Computed values

compound	symmetry	case	functional	remark	result	observed
C₄H₅N₃Se₅	No. 2	-	rVV10	without LO-TO splitting	top zone-centre optical mode 3354 cm^-1	-
Ga₂AlN₂P	No. 44	-	r²SCAN	-	average volume per atom 13.7 Å³ per atom	-
BaSrO₄	No. 12	-	GW (G0W0 from HSE06)	-	E_onset (α = 10 μm⁻¹) 6.925 eV; R(589 nm) 7.579 %; index of refraction at 589 nm 1.760; k (589 nm) 0.000; index of refraction at 193 nm 2.036; k (193 nm) 0.036	-
NaAu₃ZrTe₄	No. 111	-	HSE06	-	theoretical Eg 1.28 eV	-
Hf₃ZrO₈	No. 166	-	PBEsol	-	hole eff. mass (directional harmonic avg.) 0.707 m_0	-
Sr₂BiSbO₂Te₃	No. 8	-	HSE06	-	average volume per atom 28.0 Å³ per atom	-
MnP-type PdSi	Pnma	+0.75% uniaxial strain along [010]	mTASK	-	theoretical Eg 0.00 eV	unstrained PdSi (B31, Pnma): band gap = 0 eV (a metal, no gap)
anti-rutile dititanium nitride	-	-3% strain applied along the [001] axis	PBEsol	-	theoretical Eg 0.00 eV	-
PbSnS₂	No. 123	-	LDA	-	average volume per atom 24.2 Å³ per atom	-
Cu₂InAlO₄	No. 10	+0.5% biaxial strain parallel to (100)	r²SCAN	-	unit cell dimension a 5.396 angstrom; unit-cell parameter b 3.074 angstrom; unit cell dimension c 6.018 angstrom; theoretical density 5.840 g/cm3; mean nearest-neighbour distance 1.894 angstrom; minimum distance from O to its nearest neighbors 1.845 angstrom	-
InGa₇Se₅S₃	No. 156	at p = 1.5 GPa	HSE06+D3	-	theoretical Eg 1.85 eV	-
SbPbF7	P-1	-	HISS	-	theoretical minimum direct band gap 6.308 eV; hole eff. mass (directional harmonic avg.) 2.931 m_0	-
Ni₃In	No. 221	-	PBEsol+SOC	-	magnetization M 0.18 μB per atom	-
ScTi₅N₆	No. 12	at p = 4 GPa	GFN1-xTB (tight binding)	-	average volume per atom 9.1 Å³ per atom	-
CCl₃F₃Si	No. 12	-	HSE06+D3(BJ)	-	theoretical Eg 7.75 eV	-
B2 PdIn	-	+3.6% biaxial strain parallel to (110)	GAM	-	R(589 nm) 53.00 %; index of refraction at 589 nm 2.001; k (589 nm) 2.833; index of refraction at 193 nm 1.105; k (193 nm) 2.000	-
Ag₂GeSSe₂	No. 36	-1.2% biaxial strain parallel to (001)	PET-OMAD-S (machine-learned potential)	-	total energy per atom referenced to zero strain 1.746 meV/atom; average in-plane stress (tensile positive) -1.018 GPa	-
K2InGaSb2	Cm	-	r²SCAN	-	bulk modulus B0 23 GPa	-
Na3TaSe4	I-42m	-	AM05	doubtful: it includes the strain energy of another functional's geometry	formation enthalpy -0.89 eV per atom	-
Ti₄Mn₃Fe	No. 139	-0.8% strain applied along the [001] axis	SevenNet-0 (machine-learned potential)	-	total energy per atom referenced to zero strain 0.730 meV/atom; uniaxial normal stress (compression negative) -2.185 GPa	-
In6GaAs7	R3	on the lattice of In6GaP7	r2SCAN0	-	theoretical Eg 2.04 eV	-
AlGaN₂	No. 156	ordered P3m1 structure with 38% unlike-atom pairs	LDA	doubtful: it includes the strain energy of another functional's geometry	formation enthalpy -1.46 eV per atom	-
V₄Ru₃Co	No. 123	-	SevenNet-0 (machine-learned potential)	without LO-TO splitting	top zone-centre optical mode 260 cm^-1	-
Ru₈Ag	No. 139	-	PBEsol	-	formation enthalpy 0.23 eV per atom	-